DFT results

DFT (PBEsol) gives Fe2CoPt2Ni3 [Pmmm] a maximum first-shell Pt–neighbour separation r_max of 2.584 Å.

optB88-vdW gives Cr₂ZnN [P6₃/mmc] a ΔH_f of -0.39 eV/atom.

r2SCAN meta-GGA gives InGaS₃ [P6₃/mmc] (remark: doubtful) an orientationally averaged effective hole mass (harmonic average) of 0.122 m_0.

MACE-MPA-0 (machine-learned potential) gives TaCu6Al5 [Cmmm] a softest optical mode frequency at q = 0 (negative if unstable) of 14.42 cm⁻¹.

r2SCAN meta-GGA predicts that RuNi2Si4 [R-3m] has an average DOS within approximately ±0.2 eV of the Fermi level of 0.422 states/eV per atom, a G_VRH of 56.00 GPa, a Hill-averaged Young's modulus of 152.3 GPa, an elastic tensor component C11 of 230.6 GPa, an elastic tensor component C12 of 191.3 GPa and an elastic tensor component C13 of 107.3 GPa.

r2SCAN meta-GGA gives CsTl2NbS4 [I-42m] a V/N of 31.7 Å³ per atom.

HSE06 hybrid DFT gives KNaSrCaCl₆ [R3] a ΔH_f of -2.34 eV/atom.

LAK gives Co₂Si [P6₃/mmc] (remark: doubtful: it includes the strain energy of another functional's geometry) a ΔH_f of 0.04 eV/atom. As measured, Co2Si (Co2Si type, orthorhombic, Pnma) has a formation enthalpy of -27.6 kcal/mol, or -0.399 eV/atom.